1. amorphous SiO₂ with 4.1 OH/nm², reaction Hacac → acac* + H* (by O-H scission, opening one of the surface's Si-O bonds; Hacac = acetylacetone (enol)), 1.45 nm² cell: rev-vdW-DF2//r2SCAN+rVV10 (remark: r2SCAN+rVV10 missed its lab check on barriers; one patch of a glass that a learned potential made; the slab has a lower form) activation energy Ea referenced to the adsorbed state 1.42 eV, energy of the transition state with respect to the separated reactants 0.36 eV
2. atomic Cl adsorbed on Cu(100), with half a layer of Cl in fourfold hollows (c(2×2)), coverage 0.99 per nm²: RPBE shortest bond from adsorbate Cl to surface Cu 2.41 Å
3. monoclinic (P21/c) ZrO2 with Si on 3.12% of the cation sites and uncompensated vacancies on 3.12% of the O sites, stress-free, one quasi-random Zr31SiO62 cell: r2SCAN+rVV10 Born effective charge Z* of Si (average) 3.36 e, Born effective charge Z* of Zr (average) 5.26 e, Born effective charge Z* of O (average) -2.68 e
4. CH3F adsorbed on Ni/Si-terminated NiSi(010) (axes b < a < c): detailed balance with unit sticking on r2SCAN+rVV10//rev-vdW-DF2 (remark: the same calculation in rev-vdW-DF2 missed its lab check on binding energies) log10 of the desorption rate constant in s⁻¹ at 200 °C 11.6, log10 of the desorption rate constant in s⁻¹ at 300 °C 11.9, log10 of the desorption rate constant in s⁻¹ at 400 °C 12.1